DFT results

Within DFT-r2SCAN, WZrGe2 in P-6m2 is found to have a density ρ of 9.986 g cm⁻³, an average nearest-neighbour interatomic distance of 2.678 Å, a length of lattice vector a of 3.139 Å, a unit-cell parameter c of 8.193 Å and an average Zr-site bond length (12 nearest neighbors) of 2.996 Å.

Al$_4$As$_4$GaInP$_2$ in Cm, no. 8 was studied in DFT-r2SCAN, where its density ρ equals 3.961 g cm⁻³, its average nearest-neighbour interatomic distance equals 2.413 Å, its length of lattice vector a equals 6.951 Å, its lattice parameter b equals 12.03 Å, its unit-cell parameter c equals 6.950 Å and its lattice angle β of the conventional cell equals 109.3 deg.

Within DFT-r2SCAN, Be<sub>3</sub>Mg<sub>5</sub>S<sub>6</sub>Se<sub>2</sub> in No. 156 is found to have a density ρ of 2.557 g cm⁻³, an average nearest-neighbour interatomic distance of 2.300 Å, a length of lattice vector a of 3.829 Å, a unit-cell parameter c of 25.51 Å and an average Mg-site bond length (4 nearest neighbors) of 2.427 Å.

Within DFT-r2SCAN, WZrSi<sub>2</sub> in No. 11 is found to have a density ρ of 8.705 g cm⁻³, an average nearest-neighbour interatomic distance of 2.563 Å, a length of lattice vector a of 5.031 Å, a lattice parameter b of 4.089 Å, a unit-cell parameter c of 6.157 Å and a lattice angle β of the conventional cell of 93.81 deg.

Within DFT-r2SCAN, CoPtSi in F-43m is found to have a density ρ of 11.47 g cm⁻³, an average nearest-neighbour interatomic distance of 2.367 Å, a length of lattice vector a of 5.467 Å and an average Co-site bond length (4 nearest neighbors) of 2.367 Å.

AuAlTe<sub>2</sub> in No. 122 was studied in DFT-HSE06, where its density ρ equals 6.634 g cm⁻³, its average nearest-neighbour interatomic distance equals 2.665 Å, its length of lattice vector a equals 6.262 Å, its unit-cell parameter c equals 12.23 Å and its average Au-site bond length (4 nearest neighbors) equals 2.745 Å.

Within DFT-r2SCAN, Ti<sub>2</sub>Nb<sub>2</sub>N<sub>3</sub> in No. 139 is found to have a density ρ of 6.769 g cm⁻³, an average nearest-neighbour interatomic distance of 2.109 Å, a length of lattice vector a of 4.292 Å, a unit-cell parameter c of 8.620 Å and an average Nb-site bond length (4 nearest neighbors) of 2.150 Å.

RuPt<sub>3</sub>Ni<sub>2</sub> in No. 156 was studied in DFT-r2SCAN, where its density ρ equals 16.14 g cm⁻³, its average nearest-neighbour interatomic distance equals 2.592 Å, its length of lattice vector a equals 2.711 Å, its unit-cell parameter c equals 12.99 Å and its average Pt-site bond length (12 nearest neighbors) equals 2.730 Å.